Compound; System; Method; Remark; Stretched C-H bond length in the TS geometry (bond breaking) [Å]; ν‡ (magnitude of the imaginary frequency, fixed slab) [cm^-1]; net Bader charge on the adsorbate in the activated complex [e]; ΔE_ZPE‡ for the forward reaction [eV]
reaction Ru(Me-amd)2(CO)2* → Ru(CH3NC(CH3)NCH2)(Me-amd)(CO)2* + H* on Ru(0001) precovered with 10.1 H per nm²; 1.59 nm² cell, Me-amd: N,N'-dimethylacetamidinate; rev-vdW-DF2; the search may have missed a lower arrangement of the layer; 1.51; 988; -0.86; -0.13